Computed values

When the (010) surface of CaPtAl (Pnma) (sites: 1) is calculated with RPA, on RPBE's structures, the adsorption energy of H in the RPA is -0.28 eV.
When La$_{8}$MnIr$_{24}$Ga$_{15}$ (Cmm2) (spin-unpolarized) is calculated with r2SCAN, the volume is 18 Å³/atom.
When Cd$_{5}$Se$_{4}$S (P3m1) is calculated with DD-r²SCANH with spin-orbit coupling, the excess of the least direct gap over the band gap by DD-r2SCANH is 0.00 eV.
When the Nb$_{6}$RhAu (211) surface (Pm-3) is calculated with PBEsol, the surface energy is 2.6 J/m2.